{"formula": "CH2NH on Ru(0001)", "xc": "rev-vdW-DF2", "remark": "this method missed its lab check on binding energies", "adsorption Gibbs free energy ΔG_ads(T, p) at T = 200 °C and p = 10 Pa, harmonic approximation [eV]": -0.62, "adsorption Gibbs free energy ΔG_ads(T, p) at T = 300 °C and p = 10 Pa, harmonic approximation [eV]": -0.35, "adsorption Gibbs free energy ΔG_ads(T, p) at T = 400 °C and p = 10 Pa, harmonic approximation [eV]": -0.09}